Computed values

At the DD-RSH-CAM level, W at an interstitial site in cubic ordered In<sub>0.25</sub>Al<sub>0.75</sub>As [P-43m] (chemically ordered alloy) (remark: a lower state may be missing; this method missed its lab check on levels) shows a zero-phonon line for hole capture in charge state 0 of 1.18 eV, a Franck–Condon shift for hole capture at charge 0 of 0.16 eV, an average phonon energy for hole capture in charge state 0 of 35 meV, a lower bound on the electron–phonon coupling strength (Huang–Rhys S) for hole capture at defect charge 0 of 4.6, a classical hole capture barrier from the configuration coordinate diagram (initial charge 0) of 1.63 eV and a PL band maximum ħω_max for radiative capture of a VBM hole in charge state 0 of 1.02 eV.

At the hybrid DFT (HSE06) level, Sr at the Ga position in cubic ordered Ga<sub>0.875</sub>Al<sub>0.125</sub>As [F-43m] (ordered alloy, 24g site, CN = 4 (As), mean bond 2.46 Å) (remark: may be too deep; not checked against measurements) shows a zero-phonon transition energy for electron capture by the q = 0 defect of 1.08 eV.

At the r²SCAN with HSE06 band edges level, P at the Ga position in luzonite Ga<sub>0.75</sub>Al<sub>0.25</sub>As [P-43m] (chemically ordered alloy) shows a zero-phonon line for hole capture in charge state 0 of 0.99 eV, a Franck–Condon shift for hole capture at charge 0 of 0.13 eV, an average phonon energy for hole capture in charge state 0 of 27 meV, a lower bound on the electron–phonon coupling strength (Huang–Rhys S) for hole capture at defect charge 0 of 4.8, a classical hole capture barrier from the configuration coordinate diagram (initial charge 0) of 1.46 eV and an emission linewidth at 300 K for hole capture by the 0 charge state of 0.20 eV.

According to r²SCAN with HSE06 band edges + a polaron self-interaction correction, Mg at the Si position in tetragonal HfO<sub>4</sub>Si [I4<sub>1</sub>/amd] has a zero-phonon transition energy for electron capture by the q = -1 defect of 5.35 eV, a d<sub>FC</sub> (electron capture, initial charge state -1) of 1.35 eV, an average phonon energy ⟨ħω⟩ for electron trapping at a defect of charge -1 of 56 meV, a lower limit of the Huang-Rhys parameter for electron capture at q = -1 of 24.1, a classical barrier height E<sub>b</sub> for radiationless electron capture at defect charge -1 of 2.95 eV and a PL band width W(300 K) for electron capture by the -1 state of 0.73 eV.

According to r²SCAN with HSE06 band edges, Ag at an interstitial site in rutile F<sub>2</sub>Mg (remark: a lower state may be missing; an unsure finite-size correction; the guest may have taken a host atom's site) has a zero-phonon transition energy for electron capture by the q = +2 defect of 7.16 eV, a d<sub>FC</sub> (electron capture, initial charge state +2) of 1.87 eV, an average phonon energy ⟨ħω⟩ for electron trapping at a defect of charge +2 of 58 meV, a lower limit of the Huang-Rhys parameter for electron capture at q = +2 of 32.2, a classical barrier height E<sub>b</sub> for radiationless electron capture at defect charge +2 of 3.76 eV and a PL band width W(300 K) for electron capture by the +2 state of 0.86 eV.

According to r²SCAN with HSE06 band edges, Mn on Ti's site in Pb2ZrTiO6 [R3m] (remark: a charge may not be stable; this method missed its lab check on levels) has a zero-phonon line for hole capture in charge state -1 of 2.21 eV, a Franck–Condon shift for hole capture at charge -1 of 1.08 eV, an average phonon energy for hole capture in charge state -1 of 66 meV, a lower bound on the electron–phonon coupling strength (Huang–Rhys S) for hole capture at defect charge -1 of 16.4, a classical hole capture barrier from the configuration coordinate diagram (initial charge -1) of 0.29 eV and an emission linewidth at 300 K for hole capture by the -1 charge state of 0.68 eV.

At the hybrid DFT (HSE06) level, Ag at the Mg position in orthorhombic ordered Mg<sub>0.5</sub>Zn<sub>0.5</sub>O [Pmc2<sub>1</sub>] (chemically ordered alloy) shows a zero-phonon transition energy for electron capture by the q = 0 defect of 2.14 eV, a d<sub>FC</sub> (electron capture, initial charge state 0) of 1.04 eV, an average phonon energy ⟨ħω⟩ for electron trapping at a defect of charge 0 of 55 meV, a lower limit of the Huang-Rhys parameter for electron capture at q = 0 of 19.0, a classical barrier height E<sub>b</sub> for radiationless electron capture at defect charge 0 of 0.29 eV and an emission maximum assuming radiative electron capture by a center of charge 0 of 1.10 eV.

At the r²SCAN+rVV10 with HSE06 band edges level, Re at the Ge position in triclinic ordered GeSe<sub>0.25</sub>S<sub>0.75</sub> [P-1] (ordered alloy, host site 2i (neighbors: 2 × S, 1 × Se, ⟨d⟩ = 2.48 Å)) shows a zero-phonon transition energy for electron capture by the q = 0 defect of 1.02 eV, a d<sub>FC</sub> (electron capture, initial charge state 0) of 0.19 eV, an average phonon energy ⟨ħω⟩ for electron trapping at a defect of charge 0 of 23 meV, a lower limit of the Huang-Rhys parameter for electron capture at q = 0 of 8.1, a classical barrier height E<sub>b</sub> for radiationless electron capture at defect charge 0 of 0.92 eV and a PL band width W(300 K) for electron capture by the 0 state of 0.24 eV.